{"formula": "Ir2PtPdSi4", "sg": "Pm", "xc": "PBEsol", "density of states within about 0.4 eV of the Fermi level [states/eV per atom]": 0.168}
{"formula": "(10-10)-oriented NiAs-type nickel monosulfide surface", "case": "5.9 Å thick layer", "xc": "vdW-DF-C09", "remark": "doubtful", "density of states within about 0.2 eV of the Fermi level [states/eV per atom]": 0.590}
{"formula": "SnCdSSe", "sg": "R3m", "case": "sheet, 2 layers", "xc": "HSE06@PBE", "remark": "doubtful", "ionization potential [eV]": 5.52}
{"formula": "(110)-oriented Fe2PtNi surface", "sg": "Pmmm, #47", "case": "8.6 Å thick layer", "xc": "PBE", "mean distance to the nearest neighbour [Å]": 2.514, "distance between the film's outermost nuclei [Å]": 6.477, "shortest distance between two atoms [Å]": 2.469}